{"compound": "Ca₂Au₅Al₃", "space_group": "#36", "method": "DFT (r2SCAN)", "average QTAIM charge of Ca [e]": 1.41, "average QTAIM charge of Au [e]": -1.51, "average QTAIM charge of Al [e]": 1.58}
{"compound": "NiAuSe₂", "space_group": "#194", "method": "DFT (r2SCAN)", "average QTAIM charge of Ni [e]": 0.59, "average QTAIM charge of Au [e]": 0.03, "average QTAIM charge of Se [e]": -0.31}
{"compound": "FeB-type TiSi", "space_group": "Pnma", "method": "DFT (r2SCAN)", "average QTAIM charge of Ti [e]": 1.26, "average QTAIM charge of Si [e]": -1.26}
{"compound": "PtAuTeO6", "space_group": "C2/c", "method": "DFT (r2SCAN)", "average QTAIM charge of Pt [e]": 1.66, "average QTAIM charge of Au [e]": 1.11, "average QTAIM charge of Te [e]": 3.26, "average QTAIM charge of O [e]": -1.01}
{"compound": "AgBrCl", "space_group": "#8", "method": "r2SCAN+rVV10", "average QTAIM charge of Ag [e]": 0.73, "average QTAIM charge of Br [e]": -0.28, "average QTAIM charge of Cl [e]": -0.45}
{"compound": "BaIn3Ge", "space_group": "I4mm", "method": "DFT (r2SCAN)", "average QTAIM charge of Ba [e]": 1.28, "average QTAIM charge of In [e]": -0.18, "average QTAIM charge of Ge [e]": -0.74}
{"compound": "C₁₅H₁₂N₂O₃", "space_group": "#4", "method": "r2SCAN+rVV10", "average QTAIM charge of C [e]": 0.33, "average QTAIM charge of H [e]": 0.07, "average QTAIM charge of O [e]": -1.13, "average QTAIM charge of N [e]": -1.21}
{"compound": "V₁₂Pt₃As", "space_group": "#47", "method": "DFT (r2SCAN)", "average QTAIM charge of V [e]": 0.70, "average QTAIM charge of Pt [e]": -2.29, "average QTAIM charge of As [e]": -1.53}
{"compound": "Mg₂AlTi₃S₈", "space_group": "#166", "method": "DFT (r2SCAN)", "average QTAIM charge of Mg [e]": 1.68, "average QTAIM charge of Al [e]": 2.35, "average QTAIM charge of Ti [e]": 1.75, "average QTAIM charge of S [e]": -1.37}
{"compound": "Zr₆CoPd", "space_group": "#139", "method": "DFT (r2SCAN)", "average QTAIM charge of Zr [e]": 0.51, "average QTAIM charge of Co [e]": -1.22, "average QTAIM charge of Pd [e]": -1.70}
{"compound": "Mg₃CrRh₄", "space_group": "#123", "method": "DFT (r2SCAN)", "average QTAIM charge of Mg [e]": 1.58, "average QTAIM charge of Cr [e]": 0.95, "average QTAIM charge of Rh [e]": -1.43}
{"compound": "La2SiO4Se", "space_group": "Pbcm", "method": "DFT (r2SCAN)", "average QTAIM charge of La [e]": 2.14, "average QTAIM charge of Si [e]": 3.30, "average QTAIM charge of O [e]": -1.58, "average QTAIM charge of Se [e]": -1.27}
{"compound": "Sr6PdPt2", "space_group": "P-31m", "method": "DFT (r2SCAN)", "average QTAIM charge of Sr [e]": 1.14, "average QTAIM charge of Pd [e]": -2.58, "average QTAIM charge of Pt [e]": -2.13}
{"compound": "CaY₂ZrN₄", "space_group": "#10", "method": "DFT (r2SCAN)", "average QTAIM charge of Ca [e]": 1.42, "average QTAIM charge of Y [e]": 1.95, "average QTAIM charge of Zr [e]": 2.28, "average QTAIM charge of N [e]": -1.90}
{"compound": "Rb₃ThPu₂Se₆", "space_group": "#12", "method": "r2SCAN+rVV10", "average QTAIM charge of Rb [e]": 0.79, "average QTAIM charge of Th [e]": 2.22, "average QTAIM charge of Pu [e]": 1.62, "average QTAIM charge of Se [e]": -1.30}
{"compound": "LiBH₄·H₂O", "space_group": "#14", "method": "r2SCAN+rVV10", "average QTAIM charge of Li [e]": 0.90, "average QTAIM charge of H [e]": -0.23, "average QTAIM charge of B [e]": 1.75, "average QTAIM charge of O [e]": -1.29}